Computed values

Task: estimate the r²SCAN result for Co6Ga5Al [Cmmm, orthorhombic].
Answer: net moment 0.00 μB per atom

Task: estimate the r²SCAN result for CsRb2Np3O12 [R-3m].
Answer: mean Bader basin volume (Cs) 31.4 Å³, mean Bader basin volume (Rb) 30.6 Å³, mean Bader basin volume (Np) 13.4 Å³ and mean Bader basin volume (O) 16.9 Å³

Q: What does r²SCAN give for SrMgAgSi2 [I-4m2]?
A: The energy of formation is -0.38 eV per atom.

Task: estimate the HSE result for Na2Ag3Cl8 [C2/m, monoclinic].
Answer: calculated band gap 0.22 eV

Q: What does r²SCAN give for ZrCu6Si2 [P4/mmm]?
A: The interband ε2 (3 eV) is 15 and the interband ε2 (5 eV) is 8.0.

Q: What does r²SCAN give for YSiS3 [P2_1/c, monoclinic]?
A: The gap slope with pressure is -30.1 meV/GPa, the calculated gap slope with log volume is 1.56 eV, the calculated least direct gap slope with log volume is 0.81 eV and the hydrostatic bulk modulus is 51.7 GPa.

Task: estimate the r²SCAN result for Pt2PdSi [Cmcm].
Answer: calculated band gap 0.00 eV

Q: What does r²SCAN give for SrLaPd4 [F-43m, cubic]?
A: The elastic constant (C11) is 129 GPa, the elastic constant (C12) is 88.2 GPa and the elastic constant (C44) is 40.9 GPa.

Task: estimate the r²SCAN result for PtAl6Ge2 [P-62m].
Answer: elastic constant (C11) 145 GPa, elastic constant (C12) 98.7 GPa, elastic constant (C13) 58.0 GPa, elastic constant (C33) 134 GPa and elastic constant (C44) 35.7 GPa

Q: What does r²SCAN give for Rb5Np2O8(O2)2 [C2/m, monoclinic]?
A: The plasma frequency is 0.20 eV, the rms Fermi velocity is 0.33 ×10⁵ m/s, the resistivity times mean free path is 456 ×10⁻¹⁶ Ω m², the lowest plasma frequency is 0.16 eV, the highest plasma frequency is 0.23 eV and the resistivity times mean free path along best axis is 387 ×10⁻¹⁶ Ω m².

Task: estimate the r²SCAN result for Co2N [P-31m, trigonal].
Answer: net moment 0.00 μB per atom

Task: estimate the HSE result for Ca2N2S [C2/c, monoclinic].
Answer: calculated band gap 1.71 eV

Task: estimate the r²SCAN result for Mg4In5Bi [Pmmm].
Answer: mean Bader basin volume (Mg) 9.0 Å³, mean Bader basin volume (In) 35.1 Å³ and mean Bader basin volume (Bi) 31.6 Å³

Q: What does r²SCAN give for Zr4Ga2S [C2/m, monoclinic]?
A: The elastic constant (C46) is 17.7 GPa.

Task: estimate the r2SCAN+rVV10 result for C18H48Si4Sn [R3, rhombohedral].
Answer: electron density of states mass 0.96 m_e, effective density of conduction states at 300 K 2.3e+19 per cm³, distance to the next conduction band 0.55 eV, hole mass 28 m_e, hole density of states mass 14 m_e and effective density of valence states at 300 K 1.3e+21 per cm³

Task: estimate the GW (G₀W₀@r2SCAN) result for Mg2Al2Te2Se3 [P-3m1, trigonal].
Answer: calculated band gap 3.24 eV